DFT results

According to DFT (r2SCAN), a random alloy of Gd0.75La1.25Sn2O7 (space group Fd-3m) has an alloy formation energy relative to the end members of 1.0 meV atom⁻¹, an interaction parameter Ω of 0.024 eV per shared site and a net spin magnetic moment per atom of 0.00 μB/atom.
According to r2SCAN+U, a substitutionally disordered alloy of Zn(V0.75Rh0.25)2O4 (space group I41/a) has an alloy formation energy relative to the end members of -0.8 meV atom⁻¹, an interaction parameter Ω of -0.014 eV per shared site and a net spin magnetic moment per atom of 0.00 μB/atom.
According to DFT (r2SCAN), a substitutionally disordered alloy of Be0.75Mn0.25Se (space group F-43m) has an alloy formation energy relative to the end members of 46.0 meV atom⁻¹, an interaction parameter Ω of 0.491 eV per shared site, a net spin magnetic moment per atom of 0.00 μB/atom and a relative volume deviation from Vegard's law of 0.2 %.